DFT results

crystal	case	method	remark	quadrupole coupling C_Q of ¹⁷O [MHz]
amorphous In-Zn oxide (In:Zn = 2:1)	O atom (bonded to 3 In and 1 Zn at 2.07 to 2.24 Å), defect-free, quenched sample 1	r²SCAN with semicore states	such values missed their lab check; a learned potential made the glass	-1.43
amorphous InGaZnO4	O atom (bonded to 3 In; 3.58 Å from the defect) at interstitial H (charge +1; as a hydroxyl; nearest metals Ga at 2.5 Å, In at 2.6 Å, In at 2.8 Å, Zn at 2.8 Å and Ga at 2.8 Å)	LAK on r²SCAN geometries	such values missed their lab check; a learned potential made the glass	4.82